Computed values

Si–O bond cleavage in SiF3-OHf(OH)3 (hafnium silicate cluster model) by HF2⁻ in aqueous solution, associative attack at 1 molar etchant, with 3 more water molecules included explicitly by B3LYP-D4/C-PCM (remark: this method missed its lab check; the metal has fewer neighbors than in many solids, so may react far more easily than its film; the metal may hold too few waters; forms with a further bridge, which can be much lower, were left out) => free-energy increase ΔG at 25 °C between the two states identified by ωB97M-V as setting the barrier 56.6 kJ/mol